HfSi2O6 [C2/c] was studied in Boltzmann equation in r²SCAN, where its share of the lattice thermal conductivity that is tunnelling between modes at 300 K by the Boltzmann equation in r2SCAN equals 2.73 %, its ratio of the lattice thermal conductivity in r2SCAN at 300 K in the best direction to that in the worst equals 1.54, its lattice thermal conductivity in r2SCAN at 300 K in the worst direction equals 8.86 W/(m K), its mean width of the phonons, as a share of their frequency, in r2SCAN at 300 K equals 1.1 % and its mean lattice thermal conductivity at 300 K by the Boltzmann equation in r2SCAN equals 10.75 W/(m K).
Y2GeTe4 [C2/m] was studied in Boltzmann equation in r²SCAN+rVV10, where its share of the lattice thermal conductivity that is tunnelling between modes at 300 K by the Boltzmann equation in r2SCAN equals 21.02 %, its ratio of the lattice thermal conductivity in r2SCAN with dispersion forces at 300 K in the best direction to that in the worst equals 1.37, its lattice thermal conductivity in r2SCAN with dispersion forces at 300 K in the worst direction equals 0.73 W/(m K), its mean width of the phonons, as a share of their frequency, in r2SCAN with dispersion forces at 300 K equals 6.1 % and its mean lattice thermal conductivity at 300 K by the Boltzmann equation in r2SCAN equals 0.85 W/(m K).
Within Boltzmann equation in r²SCAN, monoclinic YFeSbO6 [C2, #5] is found to have a share of the lattice thermal conductivity that is tunnelling between modes at 300 K by the Boltzmann equation in r2SCAN of 3.04 % and a mean width of the phonons, as a share of their frequency, at 300 K by the Boltzmann equation in r2SCAN of 1.58 %.
Within Boltzmann equation in r²SCAN, tetragonal Ag2InGaSe4 [I-4, #82] is found to have a share of the lattice thermal conductivity that is tunnelling between modes at 300 K by the Boltzmann equation in r2SCAN of 16.74 %, a ratio of the best direction's lattice thermal conductivity to the worst's at 300 K by the Boltzmann equation in r2SCAN of 1.10, a lattice thermal conductivity in its worst direction at 300 K by the Boltzmann equation in r2SCAN of 0.63 W/(m K), a mean width of the phonons, as a share of their frequency, at 300 K by the Boltzmann equation in r2SCAN of 5.87 % and a mean lattice thermal conductivity at 300 K by the Boltzmann equation in r2SCAN of 0.67 W/(m K).
trigonal BaSb2O6 [P-31m, #162] was studied in Boltzmann equation in r²SCAN, where its share of the lattice thermal conductivity that is tunnelling between modes at 300 K by the Boltzmann equation in r2SCAN equals 2.26 %, its ratio of the best direction's lattice thermal conductivity to the worst's at 300 K by the Boltzmann equation in r2SCAN equals 2.61, its lattice thermal conductivity in r2SCAN at 300 K in the worst direction equals 4.03 W/(m K), its mean width of the phonons, as a share of their frequency, at 300 K by the Boltzmann equation in r2SCAN equals 0.93 % and its mean lattice thermal conductivity at 300 K by the Boltzmann equation in r2SCAN equals 8.37 W/(m K).
In the lab, Al2O3 (R-3c) shows a thermal conductivity of 0.4 W/(cm K) (sapphire, 300 K). α-Al2O3 was studied in Boltzmann equation in r²SCAN, where its share of the lattice thermal conductivity that is tunnelling between modes at 300 K by the Boltzmann equation in r2SCAN equals 1.71 %, its ratio of the best direction's lattice thermal conductivity to the worst's at 300 K by the Boltzmann equation in r2SCAN equals 1.10, its lattice thermal conductivity in its worst direction at 300 K by the Boltzmann equation in r2SCAN equals 34.67 W/(m K), its mean width of the phonons, as a share of their frequency, in r2SCAN at 300 K equals 0.7 % and its mean lattice thermal conductivity in r2SCAN at 300 K equals 35.85 W/(m K).
Within Boltzmann equation in r²SCAN, orthorhombic GdAlO3 is found to have a share of the lattice thermal conductivity that is tunnelling between modes at 300 K by the Boltzmann equation in r2SCAN of 6.55 % and a mean width of the phonons, as a share of their frequency, at 300 K by the Boltzmann equation in r2SCAN of 1.77 %.
Within Boltzmann equation in r²SCAN, monoclinic CaGeTe2 [Pm, #6] is found to have a share of the lattice thermal conductivity that is tunnelling between modes at 300 K by the Boltzmann equation in r2SCAN of 1.65 %, a ratio of the best direction's lattice thermal conductivity to the worst's at 300 K by the Boltzmann equation in r2SCAN of 2.01, a lattice thermal conductivity in its worst direction at 300 K by the Boltzmann equation in r2SCAN of 2.30 W/(m K), a mean width of the phonons, as a share of their frequency, at 300 K by the Boltzmann equation in r2SCAN of 1.72 % and a mean lattice thermal conductivity in r2SCAN at 300 K of 3.33 W/(m K).
In2SnTe [I-42d] was studied in Boltzmann equation in r²SCAN, where its share of the lattice thermal conductivity that is tunnelling between modes at 300 K by the Boltzmann equation in r2SCAN equals 2.15 % and its mean width of the phonons, as a share of their frequency, in r2SCAN at 300 K equals 1.9 %.
Within Boltzmann equation in r²SCAN+rVV10, Pt2Se3 [R-3m] is found to have a share of the lattice thermal conductivity that is tunnelling between modes at 300 K by the Boltzmann equation in r2SCAN of 0.99 % and a mean width of the phonons, as a share of their frequency, at 300 K by the Boltzmann equation in r2SCAN of 0.35 %.
trigonal Er2SiBr2 [P-3m1, #164] was studied in Boltzmann equation in r²SCAN+rVV10, where its share of the lattice thermal conductivity that is tunnelling between modes at 300 K by the Boltzmann equation in r2SCAN equals 0.62 % and its mean width of the phonons, as a share of their frequency, at 300 K by the Boltzmann equation in r2SCAN equals 0.66 %.
GaGe2Sb [I-42d] was studied in Boltzmann equation in r²SCAN+rVV10, where its share of the lattice thermal conductivity that is tunnelling between modes at 300 K by the Boltzmann equation in r2SCAN equals 0.87 % and its mean width of the phonons, as a share of their frequency, at 300 K by the Boltzmann equation in r2SCAN equals 0.56 %.